Formula  System  Theory  Remark  ΔE_elec of reaction [eV]  Free energy change of the reaction at 200 °C, 1 bar of each gas [eV]  Free energy change of the reaction at 300 °C, 1 bar of each gas [eV]  Free energy change of the reaction at 400 °C, 1 bar of each gas [eV]
reaction Ir(C2H4)2Cp(g) + 5/4 CH3OH(g) → Ir(s) + 9/2 C2H4(g) + 5/4 CO(g)  -  rev-vdW-DF2  this method missed its lab check, putting depositions too far uphill  1.78  -1.22  -1.78  -2.33
reaction TaF5(g) + 5/3 NH3(g) → TaN(s) + 1/3 N2(g) + 5 HF(g)  -  RPBE//rev-vdW-DF2  this method missed its lab check, putting depositions too far uphill  4.63  2.93  2.61  2.29
reaction Rh(C2H4)2(acac)(g) + 14 HCOOH(g) → Rh(s) + 23 CO(g) + 29/2 H2(g) + 7 H2O(g)  acac: acetylacetonate  optB88-vdW//rev-vdW-DF2  this method missed its lab check, putting depositions too far uphill  24.01  0.00  -4.12  -8.25
the reaction 3 Ir(CH2CHCH2)(CO)3(g) + 5/2 Si2H6(g) → Ir3Si5(s) + 3 CH3CHCH2(g) + 9 CO(g) + 6 H2(g)  -  RPBE//rev-vdW-DF2  this method missed its lab check, putting depositions too far uphill  -1.32  -9.27  -10.81  -12.34
reaction Sc(Me-amd)Cp2(g) + 4 [Al(CH3)2Cl]2(g) → Al3Sc(s) + AlCp(g) + 4 Al(CH3)Cl2(g) + 17/5 CpH(g) + CH3NCCH2(g) + HCN(g) + 59/5 H2(g)  Me-amd: N,N'-dimethylacetamidinate  RPBE//rev-vdW-DF2  this method missed its lab check, putting depositions too far uphill  17.11  4.57  2.46  0.36
reaction Ru(C6H6)(chd)(g) + 5 CH3CH(CH3)OH(g) → Ru(s) + 5 CH3C(CH3)O(g) + 6 C2H4(g)  chd: 1,3-cyclohexadiene  RPBE//rev-vdW-DF2  this method missed its lab check, putting depositions too far uphill  2.17  -3.03  -3.97  -4.91
MoO2Cl2(g) + 2 SiCl4(g) + 7 H2(g) → MoSi2(s) + 10 HCl(g) + 2 H2O(g)  -  RPBE//rev-vdW-DF2  this method missed its lab check, putting depositions too far uphill  4.85  3.53  3.17  2.83
the reaction Mo(CH2CHCH2)4(g) + 6 N2H4(g) → Mo(s) + 12 HCN(g) + 16 H2(g)  -  optB88-vdW//rev-vdW-DF2  this method missed its lab check, putting depositions too far uphill  12.63  -5.71  -8.65  -11.64
the reaction 3 AlH3(N(CH3)3)(g) + Ni(CO)4(g) → NiAl3(s) + 3 N(CH3)3(g) + 4 CO(g) + 9/2 H2(g)  -  rev-vdW-DF2  this method missed its lab check, putting depositions too far uphill  1.24  -3.58  -4.51  -5.44
reaction TaCp(CO)4(g) + Si2H6(g) → TaSi2(s) + 5/2 C2H4(g) + 4 CO(g) + 1/2 H2(g)  -  RPBE//rev-vdW-DF2  this method missed its lab check, putting depositions too far uphill  1.46  -1.89  -2.59  -3.28
the reaction 2 RuCl4(g) + 3 SiHCl3(g) + 7 H2(g) → Ru2Si3(s) + 17 HCl(g)  -  RPBE//rev-vdW-DF2  this method missed its lab check, putting depositions too far uphill  -0.01  -3.21  -3.87  -4.53
reaction Ti(CH3CH(CH3)O)4(g) + 2/3 Si3H8(g) → TiSi2(s) + 4 CH3C(CH3)O(g) + 14/3 H2(g)  -  rev-vdW-DF2  this method missed its lab check, putting depositions too far uphill  5.04  -0.38  -1.34  -2.30
the reaction Co(EtCp)2(g) + 2 SiH3N(CH3)2(g) → CoSi2(s) + 2 cyclo[C(CHCH3)CHCHCHCH](g) + 2 HN(CH3)2(g) + 3 H2(g)  -  optB88-vdW//rev-vdW-DF2  this method missed its lab check, putting depositions too far uphill  1.08  -1.62  -2.13  -2.65
reaction Ni(CH2CHCH2)Cp(g) + 2 SiH3N(CH3)2(g) → NiSi2(s) + 2 CH3NCH2(g) + 4 C2H2(g) + 5 H2(g)  -  RPBE//rev-vdW-DF2  this method missed its lab check, putting depositions too far uphill  8.93  2.70  1.61  0.50
reaction Cu(hfac)(vtms)(g) + 3 Al(CH3CH(CH2)CH3)3(g) → CuAl2(s) + Al(CH3CH(CH2)CH3)2(hfac)(g) + vtms(g) + 7/2 CH3CH(CH3)CH3(g) + 7/2 CH3C(CH2)CH3(g)  hfac: hexafluoroacetylacetonate, vtms: vinyltrimethylsilane, SiC5H12  optB88-vdW//rev-vdW-DF2  this method missed its lab check, putting depositions too far uphill  -2.13  -5.88  -6.62  -7.35
the reaction 2 Ir(acac)(CO)2(g) + 11 AlH3(N(CH3)3)(g) → Ir2Al9(s) + 2 AlH2(acac)(g) + 11 N(CH3)3(g) + 4 CO(g) + 29/2 H2(g)  acac: acetylacetonate  optB88-vdW//rev-vdW-DF2  this method missed its lab check, putting depositions too far uphill  -3.95  -15.73  -17.99  -20.26